SiO$_2$ (R32, No. 155); r2SCAN; maximum electromechanical coupling coefficient k_t²: 0.0 %; piezoelectric charge coefficient d$_{33}$ along the direction of its maximum: 0.9 pC/N; largest e$_{33}$ over all crystal orientations: 0.03 C/m²; largest transverse piezoelectric stress coefficient e$_{31}$,f of a film clamped in plane: 0.05 C/m²; maximum piezoelectric voltage constant g$_{33}$: 29.2 mV m/N; maximum energy harvesting figure of merit e$_{31}$,f²/ε: 0.1 GPa